Computed values

When a (0001)-oriented Cs1 Ge1 Pt2 surface in R-3m is calculated with PBE, the work function φ is 1.19 eV. When O7 Pb1 W2 in Cmc21 is calculated with HSE06+D3, the calculated smallest direct gap is 2.52 eV, the calculated density is 9.12 g/cm^3 and the formation energy with respect to competing phases is 149 meV atom⁻¹. When CuCdI3 in P-3m1 is calculated with optB86b-vdW, the ΔEf is -0.39 eV per atom. We ran r²SCAN+rVV10 on Ba1 Li2 S4 Ti1 in I-42m and found that its ΔEf is -1.78 eV per atom.